compound, case, functional, remark, shift in the mean binding-energy separation (O 1s minus Ga 2p) with respect to crystalline β-Ga₂O₃ [eV]
Ga₂O₃ in the amorphous phase, "defect-free, quenched sample 8", r2SCAN ΔSCF, such values missed their lab check; a learned potential made the glass, -0.12